Calculated properties

Calculations on interstitial O near the Si(001)/Si4O5N2 interface (d = 2.7 Å into a-Si4O5N2 (interface 1), coordination 1 N + 1 Si for charge 0 and 2 Si for charge -2) with DFT-HSE06 (remark: one site in one model) yield a total spin magnetization in charge state -2 of 0.00 Bohr magnetons, an O–Si bond length, the shortest bond of the O atom, in charge state -2 of 1.657 Å and an IAO charge of the O atom, charge state -2 of -0.95 e. Calculations on selenium replacing arsenic in ZB gallium monoarsenide (lowest-energy configuration for each charge state) with DFT-HSE06 yield a hydrostatic strain-induced shift in formation energy for charge state q = +1 at ΔV/V = -1.5%, with E_F at the valence band maximum of 28 meV, a hydrostatic strain-induced shift in formation energy for charge state q = +1 at ΔV/V = +1.5%, with E_F at the valence band maximum of -27 meV, an E_form(ε_biax = -2%) − E_form(ε_biax = 0), (001) plane, q = +1, E_F = E_V of 119 meV, an E_form(ε_biax = +2%) − E_form(ε_biax = 0), (001) plane, q = +1, E_F = E_V of 93 meV, a change in defect formation energy at -1% strain under uniaxial stress along [110], charge state +1, Fermi level at the VBM of 69 meV and a change in defect formation energy at +1% strain under uniaxial stress along [110], charge state +1, Fermi level at the VBM of 24 meV. Calculations on the reaction Hf(cyclo[CCHCHCHCH])Cp(NH)* → Hf(cyclo[CCHCHCHCH])(Cp)* + NH* on Hf/N-terminated HfN(100) with harmonic transition-state theory on optB88-vdW//rev-vdW-DF2 (remark: the same calculation in rev-vdW-DF2 missed its lab check on barriers) yield a log10 of the forward rate constant in s⁻¹ at 200 °C of -12.7, a log10 of the forward rate constant in s⁻¹ at 300 °C of -8.4, a log10 of the forward rate constant in s⁻¹ at 400 °C of -5.4 and a lg(k_rev/s⁻¹) at 300 °C, site-normalised, unit coverages of 6.8. With RPBE//r2SCAN+rVV10, we obtain for the reaction N-GaEt2* + N2H4 → N-GaEt(NHNH2)* + C2H6 (co-reactant's ligand exchange; following N-H* + GaEt3 → N-GaEt2* + C2H6; the grafted Ga is bonded to one N and one NH2 of the surface) on β-Si3N4(0001) with 6.0 NH2 and 6.0 NH per nm² (1.50 nm² cell) (remark: not checked against measurements) an initial-state adsorption energy ΔE_ads (negative if energetically favourable) of -0.07 eV, a ΔE from infinitely separated reactants to infinitely separated products of -0.61 eV, an E_rxn at the preferred site among those considered (non-interacting reactants to non-interacting products) of -1.06 eV, a relative energy of the adsorbed product state before desorption (separated reactants = 0) of -0.42 eV and a gaseous product desorption energy of -0.19 eV. With binary-encounter-Bethe (BEB) theory on G0W0 levels//ωB97X-D3(BJ), we obtain for gaseous As(SiMe3)Cl2 (name: dichloro(trimethylsilyl)arsine) (remark: not checked against measurements) a total cross section for ionization by electron impact at 70 eV of 24.1 Å², a total cross section for ionization by electron impact at 100 eV of 22.8 Å², a total cross section for ionization by electron impact at 200 eV of 17.4 Å², a total cross section for ionization by electron impact at 500 eV of 9.83 Å² and a total cross section for ionization by electron impact at 1000 eV of 5.86 Å². With RPBE//rev-vdW-DF2, we obtain for CO adsorbed on Si-terminated TaSi2(10-12) precovered with 5.9 O per nm² (slab cell with a surface area of 1.53 nm²) (remark: the same calculation in rev-vdW-DF2 missed its lab check on clean surfaces; the surface itself rearranges) an E_ad (negative = bound) of -1.10 eV and a weakening of adsorption relative to the clean surface (positive if weaker) of -0.07 eV. With rev-vdW-DF2, we obtain for an ordered monolayer of the aminosilane C8H21NSi (O-H* + R-SiMe2(NMe2) → O-SiMe2R* + HNMe2, R = butyl) on Si(111), with one OH on each top Si atom (coverage 3.13 molecules nm⁻², 2 per surface cell) a total number of gauche linkages in the tails of 0 per cell, an average number of molecule–surface bonds of 1 per molecule and a mean bonding distance between silicon in the molecule and oxygen in the surface of 1.67 Å. Calculations on non-polar orthorhombic (Pbcn) Hf0.5Zr0.5O2 with S on 6.25% of the anion sites (fully relaxed, single Hf16Zr16O60S4 SQS) with HSE06 on r2SCAN+rVV10 geometries (remark: not checked against measurements) yield a top of the occupied states relative to that of the polar Pca2_1 phase, anion-aligned of -0.62 eV and a conduction band minimum relative to that of the polar Pca21 phase (aligned at the anions) of 0.06 eV. With binary-encounter-Bethe (BEB) theory on G0W0 levels//ωB97X-D3(BJ), we obtain for gaseous ZrCl3(NEtMe) (name: trichloro(ethylmethylamido)zirconium) (remark: not checked against measurements) an electron collisional ionisation rate coefficient in a Maxwellian plasma with kT_e = 2 eV of 5e-16 m³/s, an electron collisional ionisation rate coefficient in a Maxwellian plasma with kT_e = 3 eV of 4.7e-15 m³/s, an electron collisional ionisation rate coefficient in a Maxwellian plasma with kT_e = 5 eV of 3.3e-14 m³/s and an electron collisional ionisation rate coefficient in a Maxwellian plasma with kT_e = 10 eV of 1.8e-13 m³/s. Calculations on interstitial Mo in densified vitreous SiO2 (net charge +3, mean of per-cell minimum-energy sites) with DFT-r2SCAN (remark: the glass is a bond-switching model) yield a Bader effective charge of Mo, positive for electron loss of 1.98 e and a total magnetization of 3 Bohr magnetons. Calculations on an O atom (bonded to 1 In and 2 Ga; 3.44 Å from the defect) at interstitial H (charge +1; as a hydroxyl; nearest metals In at 2.6 Å, Ga at 2.7 Å, In at 2.7 Å, In at 2.8 Å and In at 2.8 Å) in amorphous 3:1:1 indium-gallium-zinc oxide with DFT-r2SCAN (remark: such values missed their lab check; a learned potential made the glass) yield a NQCC C_Q for ¹⁷O of 5.28 MHz and a quadrupole asymmetry parameter η of 0.78. With DFT-HSE06, we obtain for Ti on Hf's site next to interstitial O in monoclinic HfO2 (P21/c) (charge +1, spin 1/2, about C1 symmetry, nucleus: Hf with 8 O at 2.08 to 2.35 Å, 2.17 Å from the atom with the most spin) a Voronoi spin population of the atom of -0.012 electrons, a p-projected spin magnetization within the atom's PAW sphere of -0.001 electrons and a d contribution to the site's PAW-sphere spin magnetisation of -0.012 electrons. With RPBE, we obtain for GB diffusion of O in bcc W (along the Σ5(310)[001] STGB) (remark: the same calculation in r2SCAN missed its lab check) a ΔE_seg (reference: most stable solute site in bulk W, negative = segregation favored) of -2.52 eV. Calculations on V_O defect in the interface region of GeO2 on Ge(111) (a-GeO2 side, 3.6 Å from interface 1, site with 2 Ge nearest neighbors) with DFT-HSE06 (remark: one site in one model; one charge is only metastable; this method missed its lab check; includes rebonding) yield a configuration coordinate displacement ΔQ for the 0/-2 transition of 18.0 amu^½ Å. Calculations on oxygen vacancy (V_O) in amorphous indium zinc oxide with In:Zn = 5:1 with DD-PBE0 (remark: a learned potential made the glass; not checked against measurements; some of its traps are shallow in r2SCAN, and may ionise in a larger cell; leaves out sites that trap nothing; at some sites another trap is over 1 eV lower) yield a spread (1σ) of the +2/0 defect transition level over sites of 0.46 eV. With rev-vdW-DF2, we obtain for the reaction Al(CH3CH(CH2)CH3)2(Cp)* → Al(CH3CH(CH2)CH3)(Cp)* + CH3CH(CH2)CH3* on Al/Rh-terminated RhAl(110) (remark: this method missed its lab check; an adsorbate's ring lies on the surface, and has nearly left its metal) an activation energy (E_a) relative to the adsorbed reactant state of 0.39 eV.